At the r²SCAN level, a (101)-oriented Al5Cu surface (P4/mmm) (10.9 Å slab) shows an average nearest-neighbor distance of 2.658 Å, a height difference between the highest and lowest nuclei in the film of 10.01 Å and a closest atom–atom distance of 2.504 Å.
At the r²SCAN level, a (11-20)-oriented Sc2N surface (P6_3mc) (8.0 Å slab) shows an average nearest-neighbor distance of 2.113 Å, a height difference between the highest and lowest nuclei in the film of 6.515 Å and a closest atom–atom distance of 2.017 Å.
At the PBEsol level, the (10-10) surface of ScGaO3 (P63/mmc) (8.6 Å film) shows an average nearest-neighbor distance of 1.960 Å, a height difference between the highest and lowest nuclei in the film of 7.247 Å and a closest atom–atom distance of 1.896 Å.
According to r²SCAN, a (10-10)-oriented GaPdSc surface (P-62m) (18.9 Å slab) has an average nearest-neighbor distance of 2.665 Å, a height difference between the highest and lowest nuclei in the film of 17.21 Å and a closest atom–atom distance of 2.586 Å.